Simulation summary

[Ga(C2H8N2)3]³⁺ dissolved in water, octahedral, singlet, ligand bound by 6 amine N; ligand, in any protonation state: ethylenediamine by B3LYP-D4/C-PCM with 12 explicit outer waters → mean Ga–N_amine distance 2.103 Å, number of hydrogen bonds donated to outer-sphere water molecules 8, number of H-bonds accepted from outer-shell waters 0.00